When IrFeSc4 in No. 123 is calculated with PET-OMat-S (machine-learned potential), the bulk modulus is 72 GPa.
We ran MACE-MPA-0 (machine-learned potential) on LaMnTiPb2 in I-4m2 (remark: not the ground state) and found that its bulk modulus is 60 GPa.
We ran optPBE-vdW on BaZrO3 in I4/mcm (+2.25% shear strain between [100] and [001]) and found that its E_onset (α = 10 μm⁻¹) is 4.044 eV, its R(589 nm) is 15.38 %, its real part of the complex refractive index at 589 nm is 2.291, its extinction coefficient κ (λ = 589 nm) is 0.000, its real part of the complex refractive index at 193 nm is 1.771 and its extinction coefficient κ (λ = 193 nm) is 1.527.
We ran r²SCAN+rVV10 on FeC4O4 in Ibam (+2% uniaxial strain along [100], other dimensions held) and found that its mean NN distance is 1.223 Å, its shortest O nearest-neighbour distance is 1.151 Å and its longest center-to-vertex distance in the O coordination polyhedron is 1.152 Å.
When AuPt5P in No. 123 is calculated with HSE06, the calculated band gap is 0.00 eV.
When Ga2CdAu2La in No. 164 is calculated with PET-OMat-S (machine-learned potential), the elastic tensor component C44 is 29.13 GPa, the Poisson's ratio (Voigt–Reuss–Hill average) is 0.340, the v_L (polycrystal) is 3.353 km/s, the shear sound speed (polycrystalline) is 1.652 km/s and the Debye temperature Θ_D from the average sound velocity is 198.4 K.
When ordered TiRhAs0.25P0.75 in No. 215 is calculated with r2SCAN, the median ħω of optical transitions is 3.676 eV.
When ordered Mg0.5Zn0.5S0.25Se0.75 in No. 113 is calculated with MS-B86bl, the E_onset (α = 10 μm⁻¹) is 3.555 eV, the R(589 nm) is 18.31 %, the real part of the complex refractive index at 589 nm is 2.496, the extinction coefficient κ (λ = 589 nm) is 0.000, the real part of the complex refractive index at 193 nm is 2.198 and the extinction coefficient κ (λ = 193 nm) is 1.820.
We ran PBEsol on cesium hexafluoroiodate(V) in No. 166 and found that its bulk modulus is 10 GPa.
We ran DD-RSH-CAM on C22H15Br2O6P in No. 1 and found that its calculated band gap is 5.98 eV.
When Ni3Cu2Ga in Cmmm is calculated with MS2, the DOS within ~0.2 eV of E_F is 0.571 states/eV per atom.
We ran MS0 on CuFe2Ba3O8 in No. 47 and found that its DOS within ~0.4 eV of E_F is 0.170 states/eV per atom, its electron spin polarization in an energy window around E_F is 10.32 % and its largest local magnetic moment (spin contribution) is 3.506 Bohr magnetons.
We ran PBEsol on Cu2SiSe3 in Cc (+3% biaxial strain in the (100) plane) and found that its calculated E_g^dir is 0.163 eV.
When PtNbS2Se2 in No. 6 (at a pressure of 1 GPa) is calculated with r²SCAN+D3(BJ), the V/N is 20.0 Å³ per atom.
When Ge2Ga2Te5 in No. 164 ((0001) in-plane biaxial strain of -0.5%) is calculated with r²SCAN+rVV10, the ε_zz (z normal to the (0001) plane) is 0.550 %.
We ran OFR2 on BiIn2Ni3 in No. 191 (P6/mmm chemical order, 33% hetero-pairs) (remark: doubtful: it includes the strain energy of another functional's geometry) and found that its E − E(P-6m2 ordering) is 23.04 meV per atom.